When LaZnBi2 [I4/mmm] is calculated with r2SCAN+rVV10, the interband ε_2 averaged over 800–2500 nm is 28. We ran DFT (r2SCAN) on ScHf2Ag [Pmma] and found that its interband ε_2 averaged over 800–2500 nm is 39. We ran DFT (r2SCAN) on ScNb5C5 [C2/m] and found that its interband ε_2 averaged over 800–2500 nm is 31. We ran DFT (r2SCAN) on NbRh2Pd2 [Cmcm] and found that its interband ε_2 averaged over 800–2500 nm is 61. When Sc4Ir5Zn [P4/mmm] is calculated with DFT (r2SCAN), the interband ε_2 averaged over 800–2500 nm is 43. When ZrTaOs [Imma] is calculated with DFT (r2SCAN), the interband ε_2 averaged over 800–2500 nm is 36. We ran DFT (r2SCAN) on BaPtSnSi2 [I4mm] and found that its interband ε_2 averaged over 800–2500 nm is 26. When BaSrCu2Sn4 [Amm2] is calculated with DFT (r2SCAN), the interband ε_2 averaged over 800–2500 nm is 19. We ran DFT (r2SCAN) on VMnIrGa [I-4m2] and found that its interband ε_2 averaged over 800–2500 nm is 39. We ran DFT (r2SCAN) on Ba2ZnGa2 [Immm] and found that its interband ε_2 averaged over 800–2500 nm is 18. We ran DFT (r2SCAN) on Hf3Mn [Immm] and found that its interband ε_2 averaged over 800–2500 nm is 30. We ran DFT (r2SCAN) on DyFe2B2 [I4/mmm] and found that its interband ε_2 averaged over 800–2500 nm is 28.